Simulation summary

- InGaZnO4 with an amorphous structure, Zn atom (neighbours O at 1.93, 1.95, 1.97 and 2.11 Å; nearest metal Ga at 2.87 Å; 2.52 Å from the defect) at interstitial H (charge +1; as a hydroxyl; nearest metals Zn at 2.5 Å, Zn at 2.5 Å, In at 2.6 Å, In at 2.8 Å and In at 3.1 Å): HSE06 ΔSCF on r²SCAN geometries (remark: not checked against measurements; a learned potential made the glass; includes a lasting rearrangement of the glass; without the cell's charged background, about 0.2 eV higher per unit of positive charge) Zn 2p BE shift vs. mean Zn BE of the defect-free film 0.04 eV
- isolated neutral V–Tl diatomic system, lowest potential curve found, separated-atom asymptote set to zero: scalar-relativistic PBE0 (remark: not checked against measurements; lacks spin-orbit coupling, which matters here) V(r = 1 Å) 180.5 eV, V(r = 1.1 Å) 119.2 eV, V(r = 1.2 Å) 80.09 eV, V(r = 1.3 Å) 54.09 eV, V(r = 1.4 Å) 36.49 eV, V(r = 1.5 Å) 24.55 eV
- O-loss channel forming SbOF⁻ in DEA to gaseous SbO2F: PBE0-D3(BJ)//ωB97X-D3(BJ) (remark: not checked against measurements) thermochemical threshold Eth(0 K) 0.27 eV
- Ce-substituted Hf0.5Zr0.5O2 with the tetragonal P42/nmc structure and an Ce cation fraction of 6.25%, in-plane lattice fixed to the polar phase's (001) plane at -3% biaxial strain, most stable orientation of this phase, one Hf15Zr15Ce2O64 special quasirandom structure: r²SCAN+rVV10 (remark: this method missed its lab check) energy difference from the polar Pca2_1 film, E − E_film(Pca2_1) 5.4 meV per formula unit
- V_O with added N near the a-SiO2/a-InGaZnO4 interface, 1.3 Å from interface 1 on the amorphous InGaZnO4 side: hybrid DFT (HSE06) (remark: one site in one model; the glass itself may hold the carrier; the passivant doesn't stay bonded at the defect; includes a wider rearrangement of the stack; this method missed its lab check) (+3/0) charge transition level above the VBM of amorphous InGaZnO4 1.68 eV
- hydroxylated α-cristobalite SiO2(101) (single silanols, 4.9 OH/nm²), band of the symmetric N-H stretch of NH2 bonded to Hf (one mode per cell) at the reacting site after the step O-HfCl3* + NH3 → O-HfCl2(NH2)* + HCl (earlier: HfCl4 binds at O-H and loses Cl as HCl), cell covering 1.6 square nanometres: rev-vdW-DF2 (remark: such values missed their lab check in r2SCAN+rVV10; the product may have lower forms) wave number (harmonic) 3375 cm-1
- Al3Zr (I4/mmm), randomly placed interstitial O atoms, D023 structure, 5.8 per 100 lattice sites: r²SCAN on PBEsol geometries approximate Zr share of the projected DOS at the Fermi level 73 %, approximate Al share of the projected DOS at the Fermi level 24 %, approximate O share of the projected DOS at the Fermi level 3 %
- Al(C2H5)2I adsorbed on Al-terminated Al3Ti(110): detailed balance with unit sticking on optB88-vdW//rev-vdW-DF2 (remark: the same calculation in rev-vdW-DF2 missed its lab check on binding energies; some starts fell apart, so it may be short-lived) log10 k_des (s⁻¹) at 200 °C 3.7, log10 k_des (s⁻¹) at 300 °C 6.2, log10 k_des (s⁻¹) at 400 °C 7.9